When CdSnI6 (space group R3) is calculated with G₀W₀@r2SCAN, the electrons' onset of fast impact ionisation by G0W0 is 7.6 eV, the holes' onset of fast impact ionisation by G0W0 is 2.4 eV, the lifetime of electrons 15 eV above the conduction bottom by G0W0 is 0.85 fs and the computed band gap by G0W0, as the ionisation rates use it is 2.11 eV.
We ran r2SCAN+rVV10 on Ti<sub>10</sub>CuGa<sub>2</sub>Sb<sub>5</sub>(110) (space group Cm) and found that its surface energy is 1.8 J/m².
We ran derived from AMSET without the carriers' screening of phonons (r2SCAN's bands fitted to HSE06's, with spin-orbit coupling), and from the phonons' Boltzmann equation (r2SCAN+rVV10) on In<sub>3</sub>AsSe<sub>6</sub> (space group P-1) and found that its peak figure of merit with electrons at 600 K for the lattice scaled from 300 K is 0.54.
We ran r2SCAN on SrLa<sub>2</sub>Be<sub>2</sub>P<sub>4</sub>ON<sub>10</sub> (space group P4bm) and found that its density is 4.77 g/cm³ and its cohesive energy is 5.44 eV/atom.
When SrHfV<sub>2</sub>O<sub>8</sub> (space group P-1) (temperature: 300) is calculated with r2SCAN+U, the lattice thermal conductivity along c at 300 K by the Boltzmann equation in r2SCAN+U is 1.92 W/(m K).
We ran PBEsol on Ba<sub>2</sub>BiH<sub>2</sub> (space group I4/mmm) and found that its formation energy is -0.7 eV per atom.
When O<sub>i</sub> in DyBiSbAsSe<sub>6</sub> (space group P2<sub>1</sub>/m) is calculated with r2SCAN+rVV10 (remark: in a cell of 40 atoms), the binding energy of one added O atom is 1.65 eV and the volume that one added O atom takes up is 12.5 Å³.
We ran r2SCAN on CaGeSi<sub>4</sub> (space group P-3m1) and found that its magnetic moment is 0.0 μB per atom.